[LAK ΔSCF on r2SCAN geometries] Pt(111)/a-SiO₂/Pt(111), Pt atom (bonded to 12 Pt at 2.73 to 2.85 Å; 4.5 Å into the electrode from the electrode's outer plane) in a stack (remark: atoms' shifts narrowly missed their lab check; one small model of the interface; the stack has a lower, rebuilt form): core-level Pt 4f binding-energy shift (relative to the mean line inside the electrode) = 0.01 eV
[r2SCAN ΔSCF] amorphous Al2O3 between Pt(111) electrodes, Pt atom (bonded to 1 Al at 2.45 Å and 9 Pt at 2.68 to 2.97 Å; in the electrode's outer plane) in a stack (remark: atoms' shifts narrowly missed their lab check; one small model of the interface): core-level Pt 4f binding-energy shift (relative to the mean line inside the electrode) = 0.10 eV
[r2SCAN ΔSCF] sapphire (Al₂O₃), Pt at an interstitial site, charge 0, atom: Pt with 3 O at 1.91 to 2.37 Å and 4 Al at 2.20 to 2.43 Å, part of the defect (remark: such values missed their lab check, which had only other elements): core-level Pt 4f binding-energy shift (relative to Pt on Al's site at charge +1) = -4.62 eV, initial-state part of the Pt 4f shift (relative to Pt on Al's site at charge +1) = -5.03 eV, final-state (screening) part of the Pt 4f shift (relative to Pt on Al's site at charge +1) = 0.41 eV
[PBEsol ΔSCF on r2SCAN geometries] monoclinic HfO2(010) between Pt(111) electrodes, Pt atom (bonded to 9 Pt at 2.66 to 2.87 Å; in the electrode's outer plane) in a stack (remark: atoms' shifts narrowly missed their lab check; one small model of the interface): core-level Pt 4f binding-energy shift (relative to the mean line inside the electrode) = -0.15 eV, initial-state part of the Pt 4f shift (relative to the mean line inside the electrode) = -0.28 eV, final-state (screening) part of the Pt 4f shift (relative to the mean line inside the electrode) = 0.13 eV